Calculated properties

## gaseous CoClBr, name: bromochlorocobalt
binary-encounter-Bethe (BEB) theory on G0W0 levels//ωB97X-D3(BJ) results
remark: not checked against measurements
total electron-impact ionization cross section at 100 eV: 10.2 Å²
total electron-impact ionization cross section at 200 eV: 8.30 Å²
total electron-impact ionization cross section at 500 eV: 5.09 Å²
total electron-impact ionization cross section at 1000 eV: 3.16 Å²

## gaseous Ta(CF3)Cl4, name: tetrachloro(trifluoromethyl)tantalum
binary-encounter-Bethe (BEB) theory on G0W0 levels//ωB97X-D3(BJ) results
remark: not checked against measurements
total electron-impact ionization cross section at 100 eV: 21.5 Å²
total electron-impact ionization cross section at 200 eV: 17.6 Å²
total electron-impact ionization cross section at 500 eV: 10.7 Å²
total electron-impact ionization cross section at 1000 eV: 6.55 Å²